Calculations on the gas-phase reaction WCl5Br → WCl5 + Br with PBE0-D3(BJ) (remark: spin-orbit coupling is treated only roughly) yield a bond strength as the dissociation enthalpy at T = 298 K of 148.1 kJ mol⁻¹ and a reaction entropy at a temperature of 298 K and a pressure of 1 bar of 143 J/(mol K).

Calculations on the reactant complex of the gas-phase protolysis Cu(Me-amd) + HCOOH → Cu(HCOO) + HMe-amd (singlet; HMe-amd: N,N'-dimethylacetamidine, Me-amd: N,N'-dimethylacetamidinate) with PW6B95-D3(BJ)//ωB97X-D3(BJ) (remark: not checked against measurements) yield a H(298 K) − ΣH(free reactants, 298 K) of -75.7 kJ mol⁻¹.

Calculations on wurtzite Al0.67Sc0.33N in which Zn replaces 18.8% of the cations and 6.25% of the N sites are left vacant for charge compensation (zero stress, one Al23Sc16Zn9N45 SQS supercell, best unconstrained minimum-energy path found for switching 48 f.u.) with r2SCAN+rVV10 yield a transition-state volume per cation of 23.05 Å^3, a c/a ratio at the saddle point of 1.330 and a calculated energy gap (at the transition state) of 1.06 eV.

With HSE06, we obtain for Al-site vanadium in 2H-AlN (defect charge of +2) a V–N distance to the 4 nearest N neighbors of 1.82 angstrom and a V–N bond-stretching force constant (4 nearest N neighbours) of 16.0 eV/Å².

Calculations on the reaction Ge-O + H2 → Ge-H + H-O of one molecule with one Ge-O bond in GeO2 (amorphous) (single reaction site chosen for low ETS and low E_product, 1.77 Å bond, first shell of attacked Ge: 4 O, of leaving O: 2 Ge, θ(Ge–O–Ge) = 114°) with r2SCAN on r2SCAN+rVV10 geometries (remark: not checked against measurements; a learned potential made the glass) yield an energy of the unreacted molecule adjacent to the bond vs. the isolated molecule and guest-free glass of 0.28 eV.

Calculations on the reaction Hhfac → hfac* + H* (by O-H scission, with the H going to the surface's N; Hhfac = hexafluoroacetylacetone (enol)) on pristine (100) surface of TiN (surface cell area 1.16 nm², p = 10 Pa) with transition-state theory on optB88-vdW//r2SCAN+rVV10 (remark: r2SCAN+rVV10 missed its lab check on sticking probabilities; the product can fall back, so it assumes a further step that takes 1 s) yield a common logarithm of the net per-site reaction rate in s⁻¹ at 150 °C, competition from other reactions ignored of -5.8, a common logarithm of the net per-site reaction rate in s⁻¹ at 250 °C, competition from other reactions ignored of -4.9, a common logarithm of the net per-site reaction rate in s⁻¹ at 350 °C, competition from other reactions ignored of -4.3 and a common logarithm of the net per-site reaction rate in s⁻¹ at 450 °C, competition from other reactions ignored of -3.8.

Calculations on AlH3(NMe3) adsorbed on bare Ru(0001) (molecular adsorption, coverage 0.99 nm⁻²) with r2SCAN+rVV10 yield an adsorption-induced deformation energy of the surface of 0.31 eV, an adsorbate distortion energy of 1.12 eV, an adsorbate-surface interaction energy relative to the deformed fragments of -6.13 eV and a nonlocal dispersion component of E_ads of -0.56 eV.

With harmonic transition-state theory on rev-vdW-DF2, we obtain for the surface reaction CH3C(C)CH3(ads) + O(ads) → CH3C(C)CH2(ads) + OH(ads) on W(110) (remark: this method missed its lab check on barriers) a log10 of the forward rate constant in site⁻¹ s⁻¹ at 200 °C and unit coverages of 0.5, a log10 of the forward rate constant in site⁻¹ s⁻¹ at 300 °C and unit coverages of 2.7, a log10 of the forward rate constant in site⁻¹ s⁻¹ at 400 °C and unit coverages of 4.3 and a log10 of the backward rate constant in site⁻¹ s⁻¹ at 300 °C and unit coverages of 8.3.

With harmonic transition-state theory on r2SCAN+rVV10//rev-vdW-DF2, we obtain for decomposition of adsorbed CH3N(C)CHCH2N(CH2)CH2 to adsorbed CH3N(C)CHCH2 and adsorbed CH2NCH2 on Al/Co-terminated CoAl(110) (remark: the same calculation in rev-vdW-DF2 missed its lab check on barriers; the slab's lower magnetic state isn't used) a base-10 logarithm of the forward reaction rate constant in s⁻¹ at 200 °C of 2.3, a base-10 logarithm of the forward reaction rate constant in s⁻¹ at 300 °C of 4.3, a base-10 logarithm of the forward reaction rate constant in s⁻¹ at 400 °C of 5.7 and a log10 of the backward rate constant in site⁻¹ s⁻¹ at 300 °C and unit coverages of -2.1.

Calculations on an O atom (bonded to 1 In, 2 Ga and 1 Zn at 1.95 to 2.31 Å) in amorphous multicomponent oxide with In, Ga and Zn cations in a mole ratio of 3:2:1 (quenched structure 2, no defects) with HSE06 on r2SCAN geometries (remark: such values missed their lab check; a learned potential made the glass) yield a ¹⁷O C_Q of 3.24 MHz.

With PBEsol + Landauer transport, we obtain for interstitial H at the Σ3 (112)[1-10] symmetric tilt grain boundary in CsCl-type NiAl (4.98 solute atoms per nm²) (remark: the same calculation in r2SCAN missed its lab check on pure metals' clean boundaries) a segregation-induced change in GB specific resistance of 0.063 fΩ m², a specific resistance of 0.343 fΩ m², a mean electron reflection probability of 26.5 % and a G/A (Landauer) of 0.7716 ×10¹⁵ S/m².

Calculations on tetragonal (P42/nmc) Hf0.5Zr0.5O2 with Al on 6.25% of the cation sites, compensating vacancies on 1.56% of the O sites and uncompensated vacancies on 1.56% of the O sites (stress-free, one quasi-random Hf15Zr15Al2O62 cell) with HSE06 on r2SCAN+rVV10 geometries (remark: the same calculation in r2SCAN+rVV10 missed its lab check) yield a ΔE vs. Pca2_1 of 24.2 meV per formula unit.

With binary-encounter-Bethe (BEB) theory on Hartree-Fock orbitals with an ωB97M-V threshold, we obtain for gaseous GaH(NH2) (name: amidohydridogallium) (remark: not checked against measurements) a 8 eV total electron ionisation (EI) cross-section of 0.00435 Å², a 10 eV total electron ionisation (EI) cross-section of 0.302 Å², a 12 eV total electron ionisation (EI) cross-section of 0.708 Å², a 15 eV total electron ionisation (EI) cross-section of 1.53 Å², a 20 eV total electron ionisation (EI) cross-section of 2.85 Å² and a 30 eV total electron ionisation (EI) cross-section of 4.57 Å².

Calculations on a Si dangling bond (backed by one Ge, one O and one Si) near the interface of HfO2/SiO2 on Si0.75Ge0.25(001) strained to Si (0.6 Å into the Si0.75Ge0.25 from interface 1, the upper (001) face of Si0.75Ge0.25 against SiO2, total charge 0, reaction: Si• + HF → Si-F + H) with HSE06 + transition-state theory with a kT/h prefactor (remark: one path at one site in one model; the released atom ends up bonded, not free; an end point may not be fully relaxed; the reactants have a lower arrangement; not checked against measurements) yield a log10(kf/s⁻¹) with zero-point energy correction at 125 °C of 1.8 and a log10(kf/s⁻¹) with zero-point energy correction at 400 °C of 6.6.

With transition-state theory on rev-vdW-DF2//r2SCAN+rVV10, we obtain for the reaction O-H* + Ru(tmm)(CO)3 → O-Ru(CO)3(tmm·H)* (Ru(tmm)(CO)3 = tricarbonyl(trimethylenemethane)ruthenium) at a full inhibitor layer of trimethoxy(propyl)silane (bound by Si(nPr)(OMe)3 + H* → SiC5H13O2* + CH4O; 2.0 per nm²), less one molecule per cell, on amorphous WO3 with 4.1 OH per nm² (a model of tungsten's native oxide) (1.46 nm² cell, gas at 10 Pa) (remark: not checked against measurements; an unconfirmed saddle; one patch of a glass that a learned potential made; the product can fall back, so it assumes a further step that takes 1 s; with estimated vibrations) a common logarithm of the net per-site reaction rate in s⁻¹ at 150 °C, competition from other reactions ignored of -11.1, a common logarithm of the net per-site reaction rate in s⁻¹ at 250 °C, competition from other reactions ignored of -11.7 and a common logarithm of the net per-site reaction rate in s⁻¹ at 350 °C, competition from other reactions ignored of -12.0.

Calculations on an O atom (bonded to 4 In at 2.23 to 2.26 Å) in amorphous In2O3 (defect-free, quenched sample 4) with LAK on r2SCAN geometries (remark: such values missed their lab check; a learned potential made the glass) yield a ¹⁷O C_Q of -1.79 MHz.

Calculations on an intermediate of the gas-phase silylation Rh(CH2CHCHCH2)Cp + SiH4 → Rh(CH2CHCHCH2)(SiH3) + CpH (singlet, whose only reacting bonds are the old Rh-C and the new Rh-Si, off the path) with ωB97X-D3(BJ) yield a H–C separation for the bond created by the reaction of 2.83 angstrom and a H–C Mayer BO (bond made in the reaction) of 0.02.

With CCSD(T)//PBE0-D3(BJ), we obtain for the gas-phase reaction SnCl3(StBu) → SnCl3 + StBu (remark: not checked against measurements) a bond strength as the dissociation enthalpy at T = 298 K of 280.7 kJ mol⁻¹.

With PBE0-D3(BJ)//ωB97X-D3(BJ), we obtain for the ionizing electron–Mo(PF3)5 collision producing Mo(PF3)4 + PF3⁺ + 2e in the gas phase (remark: not checked against measurements) a 0 K thermochemical limit for the reaction of 12.93 eV.

With ωB97M-V//ωB97X-D3(BJ), we obtain for the gas-phase dissociation Mo(iPrCp)2⁺ → Mo(iPrCp)⁺ (rearranged) + iPrCp (remark: not checked against measurements) a dissociation energy (T = 0 K) of 5.40 eV.

With r2SCAN, we obtain for an O atom (neighbours Ga at 1.88 Å (which has 3 O), Ga at 1.89 Å (4 O), In at 2.16 Å (5 O); 2.55 Å from the defect) at interstitial H (charge -1; as H on metal; nearest metals Ga at 1.6 Å, In at 2.1 Å, Zn at 2.6 Å, Zn at 3.2 Å and Zn at 3.3 Å) in amorphous InGaZnO4 cooled from the melt at 3 K/ps (remark: not checked against measurements; a learned potential made the glass; usually not the lowest form at this charge; includes a lasting rearrangement of the glass; without the cell's charged background, about 0.2 eV higher per unit of positive charge; with the core hole its sign may differ) an initial-state O 1s core-level binding energy shift relative to the O average in the defect-free film of 0.03 eV and an initial-state contribution to the O 1s binding energy shift, referenced to the same atom with no defect present of 0.62 eV.

With rev-vdW-DF2, we obtain for the reaction Rh(EtCp)(cod)(g) + 81/4 O2(g) → Rh(s) + 15 CO2(g) + 21/2 H2O(g) (cod: 1,5-cyclooctadiene) (remark: this method missed its lab check, putting depositions too far uphill) an electronic contribution to the reaction energy of -83.48 eV, a free energy change of the reaction at 200 °C, 1 bar of each gas of -85.79 eV, a free energy change of the reaction at 300 °C, 1 bar of each gas of -86.37 eV and a free energy change of the reaction at 400 °C, 1 bar of each gas of -86.95 eV.

With HSE06 (relaxed in HSE06) + transition-state theory with r2SCAN prefactors, we obtain for interstitial H in amorphous In-Ga-Zn oxide (In:Ga:Zn = 1:1:2) (162-atom sample no. 2) (remark: a learned potential made the glass; the activation energy is too high, to judge by measurements) an activation energy of the defect's diffusivity at charge +1, 100 to 400 °C of 1.02 eV and a log10 of the diffusion prefactor in cm²/s (charge +1, 100 to 400 °C) of -2.8.

With HSE06, we obtain for Sc on Zr's site in ZrO2 (P42/nmc) (remark: less sure for a partly filled d or f shell; the host's gap may be too narrow; not checked against measurements) a transition level ε(+/-) measured from the VBM of 1.54 eV and a transition level ε(+/-) measured down from the CBM of 4.19 eV.

Calculations on the gas-phase ligand exchange RuF5 + SiH2Cl2 → RuClF4 + SiH2ClF with r2SCAN-D4//ωB97X-D3(BJ) (remark: not checked against measurements) yield a H(TS) − H(separated reactants) at 298 K on the quartet path of -61.2 kJ mol⁻¹.

Calculations on an isolated pair of neutral Al and Ge atoms (lowest electronic state found, relative to the separate atoms) with scalar-relativistic Hartree-Fock (remark: not checked against measurements) yield an energy relative to the separated atoms at R = 0.2 Å of 7960.4 eV, an energy relative to the separated atoms at R = 0.25 Å of 5001.2 eV, an energy relative to the separated atoms at R = 0.3 Å of 3275.0 eV, an energy relative to the separated atoms at R = 0.35 Å of 2215.7 eV, an energy relative to the separated atoms at R = 0.4 Å of 1545.9 eV and an energy relative to the separated atoms at R = 0.45 Å of 1115.9 eV.

With ωB97M-V//ωB97X-D3(BJ), we obtain for the unimolecular dissociation pathway RhCl(PF3)2⁻ → PF3⁻ + RhCl(PF3) in vacuum (remark: not checked against measurements; a ground state's spin is unsure) a dissociation energy (T = 0 K) of 4.80 eV.

Calculations on polar orthorhombic (Pca21) Hf0.5Zr0.5O2 with La on 6.25% of the cation sites and compensating vacancies on 1.56% of the O sites (clamped to the polar phase's (001) plane at +3% biaxial strain, in its own lowest orientation, one quasi-random Hf15Zr15La2O63 cell) with LDA (remark: not checked against measurements) yield a shortest axis of the pseudocubic unit cell of 4.924 angstrom, an intermediate edge length of the pseudocubic cell of 5.173 angstrom and a longest pseudocubic lattice parameter of 5.382 angstrom.

With r2SCAN+rVV10, we obtain for a free-standing HfO2 slab (parent phase: tetragonal P42/nmc, orientation: (110), cation layers: 12) (hkl relative to a 3.6 Å × 3.6 Å × 5.2 Å cell, unpassivated) (remark: not checked against measurements; it may have no barrier to the lower form; only metastable) a cation-plane spacing d(1–2), numbered from the outermost plane, mean of top and bottom of 2.719 angstrom, a cation-plane spacing d(2–3), numbered from the outermost plane, mean of top and bottom of 2.559 angstrom, a cation-plane spacing d(3–4), numbered from the outermost plane, mean of top and bottom of 2.549 angstrom, a cation-plane spacing d(4–5), numbered from the outermost plane, mean of top and bottom of 2.535 angstrom, a cation-plane spacing d(5–6), numbered from the outermost plane, mean of top and bottom of 2.527 angstrom and a cation-plane spacing d(6–7), numbered from the outermost plane, mean of top and bottom of 2.525 angstrom.

With rev-vdW-DF2, we obtain for the reaction MoO2F2* + B* → MoO2F* + BF* on Mo(110) precovered with 23.2 B per nm² (1.12 nm² cell) (remark: this method missed its lab check on clean surfaces' barriers) an ETS − EIS, with the reactants adsorbed separately as the initial state of 0.50 eV.

Calculations on gas-phase F atom loss from TeF⁺ to form Te⁺ with ωB97M-V//ωB97X-D3(BJ) (remark: not checked against measurements) yield a dissociation energy (T = 0 K) of 3.31 eV.

With PBEsol ΔSCF on r2SCAN+rVV10 geometries, we obtain for a surface Ga atom (bonded to 4 O; 0.7 Å below the adsorbate-free surface's top heavy atom) beside reacted EtSH (split into C2H5S (on Ga) and H (on O)) on pristine β-Ga2O3(010) (coverage = 0.73/nm2) (remark: its lab check passed, but had no case like this; the surface is metastable, as it has a lower form; other products may be lower) a Ga 2p3/2 binding energy shift relative to the substrate peak of 0.94 eV.